Formula, Symmetry, System, Theory, Remark, Result
diffusion of the pair of substitutional Al and a vacancy on Ti sites along the Σ3 (112)[1-10] symmetric tilt grain boundary in rock-salt TiN, -, -, PBEsol, not checked against measurements, "migration barrier (along [1-10]) 2.50 eV; migration barrier (along [11-1]) 4.61 eV; migration barrier in the easiest direction minus the bulk's -1.44 eV; migration barrier in the easiest direction minus the bulk's, plus the segregation energy -2.10 eV"
the Ni vacancy on Al/Ni-terminated CsCl-type NiAl(211), -, ideal cut, r2SCAN, this method missed its lab check on pure metals' adatoms; a lower path may exist, "migration barrier (across [01-1]) 2.44 eV; activation energy of diffusion, formation plus migration (across [01-1], stoichiometric crystal at 300 °C) 2.66 eV"
elemental silicon, -, "gallium hopping between interstitial positions, path: the lowest for long-range travel, charge +1", HSE06, -, migration barrier 1.37 eV
wolfram, Im-3m, "vacancy-mediated migration of titanium, substituting for W, as a complex with a vacant W site", optB86b-vdW on r2SCAN geometries, not checked against measurements, migration barrier (in all three dimensions) 1.81 eV; top of the highest hop in which the guest moves (above the lowest guest-vacancy pair) 1.36 eV; solute-vacancy binding energy (positive if they attract) -0.08 eV
Al vacancy on the Al-terminated (101) surface of D0_22 Al3Ta, -, "lowest-energy termination, no surface reconstruction", PBEsol, the same calculation in r2SCAN missed its lab check on pure metals' adatoms; this ideal face wouldn't be stable in equilibrium, "migration barrier (along [010]) 0.80 eV; activation energy of diffusion, formation plus migration (along [010], stoichiometric crystal at 300 °C) 1.14 eV; migration barrier (across [010]) 1.03 eV; activation energy of diffusion, formation plus migration (across [010], stoichiometric crystal at 300 °C) 1.37 eV"
tungsten monocarbide, P-6m2, "vacancy-mediated migration of nickel, substituting for C, as a complex with a vacant C site", r2SCAN, not checked against measurements; activation energies built on it missed their lab check, migration barrier (within the (001) plane) 2.78 eV; upper bound on the migration barrier (in all three dimensions) 4.69 eV; top of the highest hop in which the guest moves (above the lowest guest-vacancy pair) 0.21 eV
bcc Mo(211) surface vacancy, -, "ideal, unreconstructed surface", RPBE, the same calculation in r2SCAN missed its lab check on pure metals' adatoms, "migration barrier (along [-111]) 0.88 eV; activation energy of diffusion, formation plus migration (along [-111]) 1.68 eV; migration barrier (across [-111]) 1.73 eV; activation energy of diffusion, formation plus migration (across [-111]) 2.52 eV"
RuTi, Pm-3m, "Ru migration by the vacancy mechanism, self-diffusion", PBEsol on r2SCAN geometries, not checked against measurements; an upper bound; activation energies built on it missed their lab check, migration barrier (in all three dimensions) 4.22 eV